When a freestanding ZrO₂ membrane with (100) faces and 7 cation layers, derived from the tetragonal P42/nmc polymorph (indexed with a = 3.6 Å, b = 3.6 Å, c = 5.2 Å, no adsorbates) is calculated with r²SCAN+rVV10 (remark: not checked against measurements), the in-plane polar displacement of cations relative to anions at the film centre (magnitude) is 0.112 Å and the absolute out-of-plane polar displacement of the cations with respect to the anions at mid-film is 0.000 Å.